The magnesium–phosphorus complex (Mg$_\text{Si}$–P$_\text{Si}$) in 4H-SiC [P6$_{3}$mc] (4H polytype, charge 0, C1 symmetry, atom: the defect's P, with 4 C as neighbours) was studied in r²SCAN, where its Einstein wavenumber ν̃_E in the stiffest direction with the remaining atoms held fixed equals 562 cm-1, its Einstein-oscillator wavenumber ν̃_E for one atom vibrating along its second-stiffest axis in an otherwise rigid lattice equals 506 cm-1 and its ν̃_E (softest axis, all other atoms fixed) equals 503 cm-1.